TlZnF6 (R-3)
functional: r2SCAN
atomic volume: 13.8 Å3/atom

Rb2TeCl2F4 (I4/mmm)
functional: r²SCAN+rVV10
atomic volume: 26.1 Å3/atom